cubic cadmium (Cd) (Fm-3m), (001) surface plane, 13.5 Å slab by PBE+D3(BJ)+SOC => vacuum work function 4.2 eV [experiment: Cd (P63/mmc): work function = 4.11 eV (photoelectric)]